PbSb2O6-type CaSb2O6 in P-31m, N substituting for O, 16.7% N | r²SCAN | net spin moment of the cell: 1 μB
cubic CaSO4 (calcium sulphate) in F-43m, (110) surface, 9.1 Å film | PBE | surface energy: 0.39 J/m²
InAl5N6 in Cm, neutral Cu interstitial, 36-atom cell, from the pure elements | SevenNet-l3i5 (machine-learned potential) | defect formation energy: 4.26 eV
LiNbS3 in R-3 | PBEsol | volume: 19.0 Å³ per atom
HfPdSi in Pnma, neutral Si vacancy, 24-atom cell | PBE | mean outward shift of the defect site's first shell of neighbours: -0.050 Å | largest shift of a host atom: 0.125 Å
orthorhombic SnGeSi4 in Imm2, (010) surface, 8.0 Å film, hydrogen-capped | PBEsol | calculated smallest direct gap: 0.772 eV
InAl2Sb3 in I-4m2, (100) surface, 11.1 Å film | PBEsol | ionization potential: 4.72 eV
Ge7Si5 in P3m1 | MACE-MPA-0 (machine-learned potential) | elastic constant C44: 42.75 GPa | Poisson's ratio (Hill average): 0.245 | Vickers hardness (empirical estimate): 7.279 GPa
RbCd4As3 in C2/m | SCAN (remark: doubtful) | density of states within about 0.4 eV of the Fermi level: 0.053 states/eV per atom
monoclinic SnAl7Se6S2 in Cm, middle pair | r2SCAN+D3(BJ) (remark: doubtful) | interaction energy of the pair (negative for attraction): -0.287 eV
GaP (gallium(III) phosphide), (110) surface, 9.6 Å film | SevenNet-0 (machine-learned potential) | surface energy: 0.69 J/m² [experiment: surface energy 1.9 J/m² (zinc-blende, (110) face)]
orthorhombic VTiO4 in Pnc2 | HSEsol | net moment: 0.17 μB per atom
cubic CdAgSb in F-43m, (110) surface, 11.6 Å film | MACE-MPA-0 (machine-learned potential) | surface energy: 0.46 J/m²
Ge (germanium), (110) surface, 6.1 Å film, hydrogen-capped | r²SCAN | surface energy relative to the bulk and H2 molecules: 0.331 J/m²
ZrO2 (zirconium oxide), (010) thin film, about 10 Å thick, with Se for the outermost O | PBE | mean distance to the nearest neighbour: 2.216 Å | height between the outermost atoms: 10.36 Å | distance from a replaced site to the nearest atom of the rest of the film: 2.870 Å
monoclinic ZnSiO3 (zinc metasilicate) in C2/m, (100) surface, 5.9 Å film | rigid-ion Morse (force field) (remark: doubtful: the reference from which the result counts may be unsound) | surface energy: 0.61 J/m²
rhombohedral In5PAs3Sb in R3m, (11-20) surface, 8.7 Å film | PBE+D3(BJ) | ionization potential: 4.85 eV
CaZrNP in R3m, (11-20) surface, 3.5 Å film | BLYP | electron affinity: 2.08 eV
rhombohedral IrCoW3Mo3 in R3 | PBE | calculated band gap: 0.00 eV
zinc blende boron phosphide in F-43m, (110) surface, 19.2 Å film | r²SCAN (remark: doubtful: it includes the strain energy of another functional's geometry) | surface energy: 2.10 J/m²
YScAl2N4 in Pmm2 | PET-OMat-S+D3(BJ) (machine-learned potential) | volume: 10.6 Å³ per atom
orthorhombic W3Ge2Si4 in Fmm2, (010) surface, 13.8 Å film | LDA | calculated band gap: 0.00 eV
InGaSSe in P63mc, sheet, 4 layers | RPBE+D3 (remark: doubtful) | electron affinity: 4.54 eV
Zr3Ru2WSi3 in Amm2 | r²SCAN (remark: doubtful: it includes the strain energy of another functional's geometry) | energy of mixing from ZrRuSi and ZrWSi in the P-62m structure: -40.24 meV/atom